Calculated properties

Task: estimate the the Bethe-Salpeter equation (on r²SCAN's bands, from HSE06's gap) result for monoclinic Ge2Si2O7 (space group C2/c) (gap: HSE06).
Answer: photon energy of the first bright exciton (counted from HSE06's gap) 5.06 eV

Task: estimate the r²SCAN+rVV10 result for the molybdenum(100)/lithium chloride (100) interface (remark: this method failed a lab check: work of separation).
Answer: work of separation 0.692 J/m²

Task: estimate the r²SCAN+rVV10 result for Fm-3m Na2S(110) on F-43m InSb(110).
Answer: work of separation 0.809 J/m², shortest distance across 2.67 Å and interface dipole -1.57 eV

Q: What does r²SCAN+rVV10 give for the sodium fluoride (100)/Al4SiC4(10-10) interface?
A: The work of separation is 0.912 J/m², the shortest distance across is 1.76 Å and the interface dipole is -3.26 eV.

Task: estimate the r²SCAN+rVV10 result for the terbium arsenide (100)/PaAs(100) interface.
Answer: work of separation 2.20 J/m², shortest distance across 2.88 Å and contact potential 0.674 eV

Q: What does r²SCAN+rVV10 give for the copper(110)/lanthanum yttrium oxide (001) interface?
A: The shortest distance across is 2.02 Å.

Task: estimate the r²SCAN+rVV10 result for the sodium magnesium fluoride (101)/monoclinic bismuth vanadate (010) interface.
Answer: work of separation 1.08 J/m², shortest distance across 2.10 Å and interface dipole -0.226 eV

Q: What does r²SCAN+rVV10 with HSE06 band edges give for a film of sodium bromide (100) on RbHoSe2(0001), lattice match 2 (remark: 4f levels left out)?
A: The valence offset (film less substrate) is -4.70 eV and the conduction offset (film less substrate) is -1.92 eV.

Q: What does r²SCAN+rVV10 with HSE06 band edges give for a film of magnesium oxide (100) on LaOS(110), lattice match 2?
A: The valence offset (film less substrate) is -2.72 eV and the conduction offset (film less substrate) is 1.46 eV.

Task: estimate the r²SCAN+rVV10 result for P42/mnm CrO2(100) on Fm-3m Al(100).
Answer: work of separation 3.94 J/m², shortest distance across 1.72 Å and contact potential 2.07 eV

Q: What does r²SCAN with HSE06 band edges give for indium in contact with SiGe(100)?
A: The electron barrier is 0.786 eV and the hole barrier is 0.248 eV.

Q: What does r²SCAN+rVV10 give for the aluminum phosphide (110)/niobium pentoxide (100) interface?
A: The work of separation is 0.935 J/m², the shortest distance across is 1.71 Å and the interface dipole is -0.107 eV.

Q: What does r²SCAN+rVV10 give for the sodium fluoride (100)/calcium peroxide (001) interface?
A: The work of separation is 0.697 J/m², the shortest distance across is 2.19 Å and the interface dipole is -1.15 eV.

Q: What does r²SCAN+rVV10 with HSE06 band edges give for Fd-3m TiW(110) [bcc (110)] on P6/mmm Li3N(10-10) (remark: this method failed a lab check: a barrier's change between two metals on one substrate)?
A: The electron barrier is 0.115 eV and the hole barrier is 1.89 eV.

Q: What does r²SCAN+rVV10 give for the rubidium oxide (110)/cesium lead fluoride (110) interface?
A: The work of separation is 1.09 J/m², the shortest distance across is 2.10 Å and the interface dipole is -0.450 eV.

Q: What does r²SCAN+rVV10 give for the nickel monoaluminide (110)/triiron aluminide (110) interface?
A: The work of separation is 4.27 J/m², the shortest distance across is 2.49 Å and the contact potential is 0.0688 eV.